Calculated properties

[PBEsol on HSE06 geometries] wurtzite ZnO (space group P63mc), substitutional Al impurity at the Zn site paired with a substitutional Ag impurity at the Zn site, charge +1, spin 1/2, about C1 symmetry, nucleus: Zn with 4 O at 1.95 to 2.03 Å, 3.35 Å from the atom with the most spin (remark: the isotropic part lacks core polarization): isotropic ⁶⁷Zn hyperfine coupling a = -6.33 MHz, axial ⁶⁷Zn hyperfine coupling b (A∥ = a + 2b) = -1.44 MHz